First-principles data

Calculations on an isolated slab with 4 metal-atom layers built from bulk P21/c ZrO2 in the (011) orientation (pristine surface) with r2SCAN+rVV10 (remark: this method missed its lab check) yield a change from the bulk in the spacing between cation layers 1 and 2 (counted from the surface, mean of both faces) of -21.4 % and a change from the bulk in the spacing between cation layers 2 and 3 (counted from the surface, mean of both faces) of 12.2 %. Calculations on an isolated slab of 6 cation layers cut parallel to the (001) plane of β-Ga2O3 (space group C2/m) (indexing cell 12.2 × 3.0 × 5.8 Å, surface cell 2×1, HF coverage per face: 2 per 37 Å²) with r2SCAN+rVV10 (remark: not checked against measurements) yield a change from the bulk in the spacing between cation layers 1 and 2 (counted from the surface, mean of both faces) of -0.3 %, a change from the bulk in the spacing between cation layers 2 and 3 (counted from the surface, mean of both faces) of -0.1 % and a change from the bulk in the spacing between cation layers 3 and 4 (counted from the surface, mean of both faces) of -0.1 %. Calculations on a free-standing (101) film of 8 cation layers cut from polar orthorhombic (Pca21) HfO2 (polar axis c, 1×2 cell, with 1 × (OH⁻ added on the positive face and H⁺ added on the negative face) per 73 Å² cell) with r2SCAN+rVV10 (remark: not checked against measurements) yield a change from the bulk in the spacing between cation layers 1 and 2 (counted from the polarization's positive face) of -16.4 %, a change from the bulk in the spacing between cation layers 2 and 3 (counted from the polarization's positive face) of 7.3 %, a change from the bulk in the spacing between cation layers 3 and 4 (counted from the polarization's positive face) of -0.3 %, a change from the bulk in the spacing between cation layers 4 and 5 (counted from the polarization's positive face) of 0.6 %, a change from the bulk in the spacing between cation layers 5 and 6 (counted from the polarization's positive face) of 0.0 % and a change from the bulk in the spacing between cation layers 6 and 7 (counted from the polarization's positive face) of 6.4 %. With r2SCAN+rVV10, we obtain for a free-standing Hf0.5Zr0.5O2 slab (parent phase: non-polar orthorhombic Pbcn, orientation: (010), cation layers: 8) (indices based on a 4.9 × 5.7 × 5.2 Å unit cell, layered Hf/Zr ordering, bare surfaces) (remark: this method missed its lab check) a change from the bulk in the spacing between cation layers 1 and 2 (counted from the face with the higher vacuum level) of -1.8 %, a change from the bulk in the spacing between cation layers 2 and 3 (counted from the face with the higher vacuum level) of -0.4 %, a change from the bulk in the spacing between cation layers 3 and 4 (counted from the face with the higher vacuum level) of -0.2 %, a change from the bulk in the spacing between cation layers 4 and 5 (counted from the face with the higher vacuum level) of -0.1 %, a change from the bulk in the spacing between cation layers 5 and 6 (counted from the face with the higher vacuum level) of -0.3 % and a change from the bulk in the spacing between cation layers 6 and 7 (counted from the face with the higher vacuum level) of -0.6 %. Calculations on a free-standing rutile (P42/mnm) TiO2(100) slab with 6 cation layers (1 adsorbed NH3 per face in a 2×2 cell (54 Å²)) with r2SCAN+rVV10 (remark: not checked against measurements) yield a change from the bulk in the spacing between cation layers 1 and 2 (counted from the surface, mean of both faces) of -1.9 %, a change from the bulk in the spacing between cation layers 2 and 3 (counted from the surface, mean of both faces) of 1.9 % and a change from the bulk in the spacing between cation layers 3 and 4 (counted from the surface, mean of both faces) of -0.9 %. Calculations on a free-standing (10-10) film of 6 cation layers cut from wurtzite (P63mc) AlN (3×2 cell, bare) with r2SCAN+rVV10 (remark: this method missed its lab check) yield a change from the bulk in the spacing between cation layers 1 and 2 (counted from the surface, mean of both faces) of -2.7 %, a change from the bulk in the spacing between cation layers 2 and 3 (counted from the surface, mean of both faces) of -0.4 % and a change from the bulk in the spacing between cation layers 3 and 4 (counted from the surface, mean of both faces) of -0.2 %. Calculations on an unsupported (010) nanosheet of 10 cation layers taken from the θ polymorph of Al2O3 (C2/m) (11.8 x 2.9 x 5.6 Å reference cell for hkl, uncovered surfaces) with r2SCAN+rVV10 (remark: this method missed its lab check) yield a change from the bulk in the spacing between cation layers 1 and 2 (counted from the surface, mean of both faces) of 0.2 %, a change from the bulk in the spacing between cation layers 2 and 3 (counted from the surface, mean of both faces) of 0.0 %, a change from the bulk in the spacing between cation layers 3 and 4 (counted from the surface, mean of both faces) of 0.6 %, a change from the bulk in the spacing between cation layers 4 and 5 (counted from the surface, mean of both faces) of -0.1 % and a change from the bulk in the spacing between cation layers 5 and 6 (counted from the surface, mean of both faces) of 0.2 %. Calculations on a freestanding (10-10)-oriented film of wurtzite ZnO (P63mc, 6 cation layers thick) (2 adsorbed NH3 per face in a 2×1 cell (34 Å²)) with r2SCAN+rVV10 (remark: not checked against measurements) yield a change from the bulk in the spacing between cation layers 1 and 2 (counted from the surface, mean of both faces) of 0.9 %, a change from the bulk in the spacing between cation layers 2 and 3 (counted from the surface, mean of both faces) of 0.1 % and a change from the bulk in the spacing between cation layers 3 and 4 (counted from the surface, mean of both faces) of 0.0 %. Calculations on a free-standing (11-20) film of 10 cation layers cut from wurtzite (P63mc) GaN (with 4 H2O taken up on each face per 29 Å² cell) with r2SCAN+rVV10 (remark: not checked against measurements) yield a change from the bulk in the spacing between cation layers 1 and 2 (counted from the surface, mean of both faces) of 47.3 %, a change from the bulk in the spacing between cation layers 2 and 3 (counted from the surface, mean of both faces) of -0.1 %, a change from the bulk in the spacing between cation layers 3 and 4 (counted from the surface, mean of both faces) of 0.0 %, a change from the bulk in the spacing between cation layers 4 and 5 (counted from the surface, mean of both faces) of -0.3 % and a change from the bulk in the spacing between cation layers 5 and 6 (counted from the surface, mean of both faces) of 0.0 %.